Calculated properties

Crystal; Case; Method; Remark; Transition level above valence band of 4H-SiC (+4/+2) [eV]
V_O + 2H near the SiO2/4H-SiC(11-20) interface; 0.6 angstroms inside the SiO2 (amorphous) from interface 1; HISS; "one site in one model; one charge is only metastable; the passivant doesn't stay bonded at the defect; a nearby site is lower; a lower state of another sort isn't counted; the same calculation in HSE06 missed its lab check"; -1.16